When the reaction Co(C5H5)* + H2 → CoH(C5H5)* + H* (with that H on an atom that held the fragment) on product state of O-H* + CoCp2 → O-Co(C5H5)* + CpH on a-Al2O3 at 7.2 OH nm⁻² (in-plane cell area 1.11 nm²) is calculated with ωB97M-V//r2SCAN+rVV10 (remark: not checked against measurements; its electronic state is in doubt; one patch of a glass that a learned potential made; the precursor's own reaction is doubtful; the reference surface isn't in its lowest form; the slab has a lower form), the transition-state energy relative to the separated reactants is 0.38 eV.
When the reaction HfCl4 → HfCl3* + Cl* at a full inhibitor layer of 1,2,4-triazole (bound by triazole + OH* → C2H2N3* + H2O; 4.2 per nm²), less one molecule per cell, on a-HfO2 (6.7 OH/nm²) (in-plane cell area 1.19 nm²) is calculated with optB88-vdW//r2SCAN+rVV10 (remark: not checked against measurements; an unconfirmed saddle; one patch of a glass that a learned potential made), the transition-state energy relative to the separated reactants is -0.44 eV, the activation barrier relative to the adsorbed state is 0.99 eV and the E_TS(inhibited) − E_TS(uninhibited), each at its best site is 1.56 eV.
When the reaction Mo(NtBu)2(NMe2)2 → Mo(NtBu)(NMe2)2* + NtBu* (Mo(NtBu)2(NMe2)2 = bis(tert-butylimido)bis(dimethylamido)molybdenum) at a full inhibitor layer of butanethiol (bound by BuSH → C4H9S* + ½ H2; 6.1 per nm²) on bare tungsten(110) (in-plane cell area 1.48 nm²) is calculated with optB88-vdW//r2SCAN+rVV10 (remark: not checked against measurements; a surface atom is drawn up, over an unknown barrier; the top may be a constrained point on the way into the layer), the transition-state energy relative to the separated reactants is 8.65 eV and the E_TS(inhibited) − E_TS(uninhibited), each at its best site is 13.14 eV.
When the reaction Mo(cht)(CO)3 → C10H7MoO3* + H* (by C-H scission, on the surface's metal atoms; Mo(cht)(CO)3 = tricarbonyl(cycloheptatriene)molybdenum) at a full inhibitor layer of acetylacetone (enol) (bound by Hacac → C5H7O2* + ½ H2; 3.4 per nm²) on bare TiN(100) (1.78 nm² cell) is calculated with optB88-vdW//r2SCAN+rVV10 (remark: not checked against measurements; from a constrained structure, not a true saddle), the transition-state energy relative to the separated reactants is 4.35 eV and the E_TS(inhibited) − E_TS(uninhibited), each at its best site is 4.80 eV.